Simulation summary

crystal  space group  system  functional  result
LiMoO2  P-1, triclinic  temperature: 900, bands: hse06, carriers: electrons, doping: 19  AMSET without the carriers' screening of phonons (r2SCAN's bands fitted to HSE06's, with spin-orbit coupling)  mobility of electrons at 900 K by AMSET 3 cm²/(V s); mobility of electrons at 900 K by AMSET along the second-best axis 2 cm²/(V s); share of polar phonons in the pure crystal's scattering of electrons at 900 K 96 %; rate at which polar phonons scatter electrons in the pure crystal at 900 K 384.8 per ps; mobility with 10¹⁹ electrons per cm³ at 900 K by AMSET 3 cm²/(V s); conductivity with 10¹⁹ electrons per cm³ at 900 K by AMSET 4 S/cm
Li2Ti3Pd2AuIn3  Imm2, orthorhombic  start: r²SCAN  GW (G0W0 from r2SCAN)  computed band gap 0.61 eV
Na2TlW2Mo2O12  Pmma, orthorhombic  -  r2SCAN, for the best-conducting or the mean polarisation  energy of the lowest plasmon for the best-conducting or the mean polarisation 2.06 eV
Sr2MgTeO6  I4/m, tetragonal  -  r2SCAN, averaged at 300 K, over all directions  mean hole mass 1.90 mₑ
Sc3ZrRu4  Im-3m, cubic  -  SCAN  volume 16.4 Å³ per atom
Ta4As3  C2/m, monoclinic  -  r2SCAN+rVV10  energy of formation -0.52 eV per atom
FeCo4Ir  P4/mmm, tetragonal  -  r2SCAN, at 300 K with vibrations  volume at 300 K with vibrations by r2SCAN 11.92 Å³ per atom
BaZn13  Fm-3c  -  DFT-r2SCAN  shear modulus 60 GPa; Young's modulus 144 GPa
SnTaS3  Pnma, orthorhombic  -  DFT-r2SCAN  volume 22.5 Å³ per atom
Ni3ZnAlGe5  Immm, orthorhombic  (112) face, non-spin-polarized  DFT-r2SCAN  surface energy 0.85 J/m²
Au2InGaTe4  I222  temperature: 600, bands: hse06, carriers: holes, doping: 19  r2SCAN's bands fitted to HSE06's (with spin-orbit coupling)  band gap of the bands used, in HSE06 with spin-orbit coupling 1.15 eV
AlRe2O6  P42/mnm, tetragonal  -  DFT-r2SCAN  energy of formation -2.11 eV per atom